Computed values

[r2SCAN meta-GGA] Ga on Hf's site near the interface of amorphous HfO2 on amorphous InGa3Zn2O8, 5.8 Å into the amorphous HfO2 from interface 2, at a site bonded to 7 O (remark: one site in one model; a metastable level in HSE06; the glass itself may hold the carrier; involves a charge at which the stack's own anions bond to each other; the same calculation in HSE06 missed its lab check): transition level above valence band of amorphous InGa3Zn2O8 (+1/0) = 0.74 eV
[harmonic transition-state theory on RPBE//rev-vdW-DF2] decomposition of surface-bound HCOOH to surface-bound HCOO and H on Mo(321) with 5.4 coadsorbed I atoms per nm², slab area 1.11 × 10⁻¹⁴ cm² per cell (remark: any barrier to entering the layer is left out): log10 of the reaction probability per collision from the gas (300 °C, if the layer doesn't block it) = -11.5
[r2SCAN-D4//ωB97X-D3(BJ)] silylation channel of the gas-phase IrCl(CO)3 + SiHCl3 reaction leading to Ir(SiCl3)(CO)3 + HCl (remark: not checked against measurements): reaction enthalpy at 298 K = 21.9 kJ/mol
[r2SCAN ΔSCF on r2SCAN+rVV10 geometries] hydroxyl-covered (0001) face of alpha-Al2O3 bearing 15.3 bridged OH groups per square nanometre, surface O atom (bonded to H and 2 Al, and to Al of the adsorbate; 0.1 Å above the adsorbate-free surface's top heavy atom) beside the adsorbed product of the step O-H* + O-AlBr2* → (O)2AlBr* + HBr (earlier: AlBr3 monomer binds at O-H and loses Br as HBr), adsorbed at an areal density of 0.73/nm² (remark: its lab check passed, but had no case like this; the product may have lower forms): core-level O 1s binding energy (from the vacuum level of the adsorbate-free surface, calibrated to one measured line) = 537.06 eV, core-level O 1s binding-energy shift (relative to the substrate's own line) = 2.82 eV, initial-state part of the O 1s shift (relative to the substrate's own line) = 2.05 eV, final-state (screening) part of the O 1s shift (relative to the substrate's own line) = 0.77 eV
[r2SCAN+rVV10] otherwise H-covered diamond(110), reaction H(g) + F* → HF(g) (abstraction by a radical) at a surface C atom, a neighbouring C bears H, 1.07 nm² cell: Bader charge of the reacting C atom at the transition state = 0.14 e, Bader charge of the reacting F atom at the transition state = -0.61 e, Bader charge of the reacting H atom at the transition state = 0.10 e
[r2SCAN on HSE06 geometries] monoclinic HfO2, zirconium–nitrogen complex (Zr_Hf–N_i), spin-1/2 center with charge +2 and roughly C1 symmetry: net spin on all the Hf atoms = 0.02 electrons, net spin on all the N atoms = 0.66 electrons, net spin on all the O atoms = 0.32 electrons, net spin on all the Zr atoms = -0.01 electrons
[optB86b-vdW] bilayer of SnSSe (Se-Sn-S from the bottom) on SnSSe (S-Sn-Se from the bottom) in AbC AcB stacking, site letters run upward through the stack, cations lowercase and anions uppercase (remark: not checked against measurements; sensitive to the choice of valence shells): interlayer spacing between the facing atomic planes = 3.006 Å
[optB88-vdW//rev-vdW-DF2] Rh(acac)* + O* ⟶ Rh(CH3C(O)CHC(CH2)O)* + OH* step on Rh(100), acac: acetylacetonate (remark: the same calculation in rev-vdW-DF2 missed its lab check): activation barrier from the separately adsorbed reactants = 1.12 eV
[r2SCAN+rVV10] Mg_5 on H-terminated Si(100)-(2×1), one H per dimer atom, lowest-energy structure found, unreacted with the surface (remark: this method missed its lab check; the intact adatom is only metastable; a larger cell may hold a lower, longer shape; rests on an intact structure that is metastable against reacting with the surface): binding energy per atom against isolated adatoms (positive if bound) = 0.33 eV, energy to detach one atom as an isolated adatom = 0.33 eV
[HSE06 hybrid DFT] O vacancy with added F near the amorphous HfO2/amorphous InGaZnO4 interface, 5.7 Å into the a-HfO2 from interface 1 (remark: one site in one model; a lower structure may be missing; not checked against measurements): binding energy (positive if bound) relative to interstitial F 5.5 Å into the amorphous HfO2 (Fermi level at the VBM of amorphous InGaZnO4) = 1.18 eV, binding energy (positive if bound) relative to interstitial F 5.5 Å into the amorphous HfO2 (Fermi level at mid-gap of amorphous InGaZnO4) = 1.18 eV
[harmonic transition-state theory on optB88-vdW//rev-vdW-DF2] reaction HfHCpN* → HfH(Cp)* + N* on Hf/N-terminated HfN(100) (remark: the same calculation in rev-vdW-DF2 missed its lab check on barriers): log10 of the forward rate constant in s⁻¹ (200 °C) = -16.7, log10 of the forward rate constant in s⁻¹ (300 °C) = -11.5, log10 of the forward rate constant in s⁻¹ (400 °C) = -7.9, log10 of the backward rate constant in s⁻¹ (300 °C, per site at unit coverages) = 10.0
[rev-vdW-DF2//r2SCAN+rVV10] otherwise H-covered Ge(001)-2×1, reaction CH2CH(CH3)2* → H* + CH2C(CH3)2(g) (β-hydride elimination; the group's β H atom goes to the Ge atom that bore the alkyl) at the two atoms of one dimer (Ge-CH2CH(CH3)2 and Ge-H), 2.56 nm² cell (remark: not checked against measurements): reaction energy (to the separated products) = 1.27 eV, reaction energy (to the adsorbed products, before desorption) = 1.04 eV, desorption energy of the gaseous product = 0.23 eV
[PBEsol on HSE06 geometries] tetragonal SrTiO3, magnesium–vacancy complex (Mg_Ti–Vac_O), charge +1, spin 1/2, on the O site with 4 Sr and 2 Ti at a mean 2.49 Å, about C1 symmetry, nucleus: O with 2 Ti at 1.87 to 2.07 Å and 3 Sr at 2.60 to 3.04 Å, 2.69 Å from the atom with the most spin (remark: this charge is never the stable one; some of the distortion may be the host's own): isotropic ¹⁷O hyperfine coupling a = -1.27 MHz, axial ¹⁷O hyperfine coupling b (A∥ = a + 2b) = -5.33 MHz, quadrupole coupling eQVzz/h of ¹⁷O = -0.89 MHz, net spin on the atom (in its Voronoi cell) = 0.032 electrons
[HSE06 on r2SCAN geometries] amorphous In-Ga-Zn-O (In:Ga:Zn = 2:1:3), O atom (bonded to 2 In, 1 Ga and 1 Zn at 1.82 to 2.63 Å), quenched sample no. 3, free of defects (remark: such values missed their lab check; a learned potential made the glass; the sign means little, as η is near 1): quadrupole coupling C_Q of ¹⁷O = -3.38 MHz
[PBEsol on HSE06 geometries] AlN, tantalum substitutional on aluminum (Ta_Al), charge -1, spin 3/2, about Cs symmetry, nucleus: N with 3 Al at 1.82 to 1.86 Å and 1 Ta at 2.08 Å, 2.08 Å from the atom with the most spin, mean of 2 alike (remark: sensitive to the k-mesh; the sign means little, as η is near 1): quadrupole coupling eQVzz/h of ¹⁴N = 0.15 MHz
[HSE06 on r2SCAN geometries] In-Ga-O in the amorphous phase (In:Ga at. ratio 2:1), In atom (bonded to 6 O at 2.12 to 2.40 Å), quenched sample no. 8, free of defects (remark: such values missed their lab check, which had only other elements; a learned potential made the glass): quadrupole coupling C_Q of ¹¹⁵In = 147 MHz